Within r2SCAN, Li$_{2}$HfO$_{3}$ (lithium hafnate) [C2/c] is found to have a stiffness matrix element C$_{44}$ of 68.5 GPa, a stiffness matrix element C$_{55}$ of 66.4 GPa, a stiffness matrix element C$_{66}$ of 67.7 GPa, a stiffness matrix element C$_{15}$ of 48.4 GPa, a stiffness matrix element C$_{25}$ of -6.4 GPa and a stiffness matrix element C$_{35}$ of 17.7 GPa.
SrLa2RhO6 [P21/c] was studied in r2SCAN, where its stiffness matrix element C$_{44}$ equals 49.1 GPa, its stiffness matrix element C$_{55}$ equals 35.1 GPa, its stiffness matrix element C$_{66}$ equals 70.4 GPa, its stiffness matrix element C$_{15}$ equals 0.1 GPa, its stiffness matrix element C$_{25}$ equals 21.3 GPa and its stiffness matrix element C$_{35}$ equals -11.6 GPa.
Within r2SCAN, IrMn$_{2}$Si [I-4m2] is found to have a stiffness matrix element C$_{11}$ of 250 GPa, a stiffness matrix element C$_{12}$ of 108 GPa, a stiffness matrix element C$_{13}$ of 142 GPa, a stiffness matrix element C$_{33}$ of 201 GPa, a stiffness matrix element C$_{44}$ of 95.1 GPa and a stiffness matrix element C$_{66}$ of 87.9 GPa.
Within r2SCAN+rVV10, Ti$_{3}$Cs$_{4}$S$_{14}$ [C2/c] is found to have a stiffness matrix element C$_{46}$ of 2.8 GPa.
C$_{14}$H$_{9}$O$_{10}$S$_{2}$Yb [P-1] was studied in r2SCAN+rVV10, where its stiffness matrix element C$_{44}$ equals 18.1 GPa, its stiffness matrix element C$_{55}$ equals 23.1 GPa, its stiffness matrix element C$_{66}$ equals 13.7 GPa, its stiffness matrix element C$_{14}$ equals -8.9 GPa, its stiffness matrix element C$_{15}$ equals -7.7 GPa and its stiffness matrix element C$_{16}$ equals 4.6 GPa.
CuAu8Zn2 [C2/m] was studied in r2SCAN, where its stiffness matrix element C$_{44}$ equals 24.3 GPa, its stiffness matrix element C$_{55}$ equals 13.6 GPa, its stiffness matrix element C$_{66}$ equals 38.7 GPa, its stiffness matrix element C$_{15}$ equals -6.8 GPa, its stiffness matrix element C$_{25}$ equals 7.7 GPa and its stiffness matrix element C$_{35}$ equals 4.2 GPa.
Pt$_{5}$NiMg$_{6}$ [Cmmm] was studied in r2SCAN, where its stiffness matrix element C$_{44}$ equals 86.4 GPa, its stiffness matrix element C$_{55}$ equals 87.0 GPa and its stiffness matrix element C$_{66}$ equals 78.1 GPa.
EuAuIn4 [Cmcm] was studied in r2SCAN, where its stiffness matrix element C$_{44}$ equals 17.8 GPa, its stiffness matrix element C$_{55}$ equals 37.7 GPa and its stiffness matrix element C$_{66}$ equals 18.4 GPa.
Within r2SCAN, La2Rh3IrGa4 [P-4m2] is found to have a stiffness matrix element C$_{11}$ of 181 GPa, a stiffness matrix element C$_{12}$ of 101 GPa, a stiffness matrix element C$_{13}$ of 78.1 GPa, a stiffness matrix element C$_{33}$ of 157 GPa, a stiffness matrix element C$_{44}$ of 48.2 GPa and a stiffness matrix element C$_{66}$ of 73.0 GPa.
TlK$_{2}$As [P2$_{1}$/m] was studied in r2SCAN+rVV10, where its stiffness matrix element C$_{46}$ equals 3.9 GPa.
Within r2SCAN+U, SrMgV(PO4)2 [P-1] is found to have a stiffness matrix element C$_{11}$ of 197 GPa, a stiffness matrix element C$_{12}$ of 60.0 GPa, a stiffness matrix element C$_{13}$ of 58.5 GPa, a stiffness matrix element C$_{22}$ of 81.9 GPa, a stiffness matrix element C$_{23}$ of 65.7 GPa and a stiffness matrix element C$_{33}$ of 151 GPa.
Within r2SCAN, cubic scandium fluoride is found to have a stiffness matrix element C$_{11}$ of 258 GPa, a stiffness matrix element C$_{12}$ of 18.9 GPa and a stiffness matrix element C$_{44}$ of 18.9 GPa.
Within r2SCAN+rVV10, C$_{6}$H$_{14}$O$_{9}$ [C2/c] is found to have a stiffness matrix element C$_{46}$ of 3.9 GPa.
C5H8N6O [P-1] was studied in r2SCAN+rVV10, where its stiffness matrix element C$_{45}$ equals 6.7 GPa, its stiffness matrix element C$_{46}$ equals 5.4 GPa and its stiffness matrix element C$_{56}$ equals 3.8 GPa.
Within r2SCAN, Zn$_{6}$CuHf$_{2}$ [P-3m1] is found to have a stiffness matrix element C$_{11}$ of 178 GPa, a stiffness matrix element C$_{12}$ of 83.9 GPa, a stiffness matrix element C$_{13}$ of 99.0 GPa, a stiffness matrix element C$_{33}$ of 135 GPa, a stiffness matrix element C$_{44}$ of 38.0 GPa and a stiffness matrix element C$_{14}$ of 28.5 GPa.
PbCs$_{2}$O$_{3}$ [Cmcm] was studied in r2SCAN, where its stiffness matrix element C$_{44}$ equals 24.1 GPa, its stiffness matrix element C$_{55}$ equals 1.9 GPa and its stiffness matrix element C$_{66}$ equals 12.1 GPa.
Within r2SCAN, Ge7Si9 [P1] is found to have a stiffness matrix element C$_{11}$ of 179 GPa, a stiffness matrix element C$_{12}$ of 25.5 GPa, a stiffness matrix element C$_{13}$ of 53.6 GPa, a stiffness matrix element C$_{22}$ of 179 GPa, a stiffness matrix element C$_{23}$ of 53.6 GPa and a stiffness matrix element C$_{33}$ of 150 GPa.
Co$_{2}$NaAs$_{3}$O$_{10}$ [P-1] was studied in r2SCAN+U, where its stiffness matrix element C$_{11}$ equals 133 GPa, its stiffness matrix element C$_{12}$ equals 45.8 GPa, its stiffness matrix element C$_{13}$ equals 50.5 GPa, its stiffness matrix element C$_{22}$ equals 144 GPa, its stiffness matrix element C$_{23}$ equals 47.3 GPa and its stiffness matrix element C$_{33}$ equals 116 GPa.
Ga$_{2}$Ir$_{2}$MgSc [P-3m1] was studied in r2SCAN, where its stiffness matrix element C$_{11}$ equals 285 GPa, its stiffness matrix element C$_{12}$ equals 126 GPa, its stiffness matrix element C$_{13}$ equals 78.8 GPa, its stiffness matrix element C$_{33}$ equals 107 GPa, its stiffness matrix element C$_{44}$ equals 70.1 GPa and its stiffness matrix element C$_{14}$ equals 31.9 GPa.
AlRuO4 [P21/c] was studied in r2SCAN, where its stiffness matrix element C$_{11}$ equals 365 GPa, its stiffness matrix element C$_{12}$ equals 193 GPa, its stiffness matrix element C$_{13}$ equals 135 GPa, its stiffness matrix element C$_{22}$ equals 301 GPa, its stiffness matrix element C$_{23}$ equals 183 GPa and its stiffness matrix element C$_{33}$ equals 442 GPa.
LaCo2Si [Cmcm] was studied in r2SCAN, where its stiffness matrix element C$_{44}$ equals 52.3 GPa, its stiffness matrix element C$_{55}$ equals 51.7 GPa and its stiffness matrix element C$_{66}$ equals 43.7 GPa.
AuRh$_{2}$NiSc$_{4}$ [R-3m] was studied in r2SCAN, where its stiffness matrix element C$_{11}$ equals 189 GPa, its stiffness matrix element C$_{12}$ equals 107 GPa, its stiffness matrix element C$_{13}$ equals 97.5 GPa, its stiffness matrix element C$_{33}$ equals 191 GPa, its stiffness matrix element C$_{44}$ equals 39.5 GPa and its stiffness matrix element C$_{14}$ equals -8.5 GPa.
Dy$_{2}$OS$_{2}$ [Pnma] was studied in r2SCAN, where its stiffness matrix element C$_{11}$ equals 126 GPa, its stiffness matrix element C$_{12}$ equals 43.7 GPa, its stiffness matrix element C$_{13}$ equals 55.4 GPa, its stiffness matrix element C$_{22}$ equals 179 GPa, its stiffness matrix element C$_{23}$ equals 55.6 GPa and its stiffness matrix element C$_{33}$ equals 177 GPa.
Within r2SCAN, IrCo$_{3}$ [Pmmn] is found to have a stiffness matrix element C$_{11}$ of 420 GPa, a stiffness matrix element C$_{12}$ of 135 GPa, a stiffness matrix element C$_{13}$ of 159 GPa, a stiffness matrix element C$_{22}$ of 360 GPa, a stiffness matrix element C$_{23}$ of 218 GPa and a stiffness matrix element C$_{33}$ of 386 GPa.